orthorhombic BrCrTe in #59 / Boltzmann equation in r2SCAN+rVV10 (remark: without scattering by electrons or spins; metallic, and in good metals electrons carry most of the heat; the lattice part leaves out scattering by electrons, so may be too high) / r2SCAN+rVV10 anisotropy ratio (max/min) of the lattice thermal conductivity at 300 K 13.8 / κ_lat along the lowest-conductivity axis (T = 300 K, BTE, r²SCAN) 0.95 W/m·K / average lattice thermal conductivity at 300 K from the Boltzmann transport equation with r2SCAN 6.88 W/m·K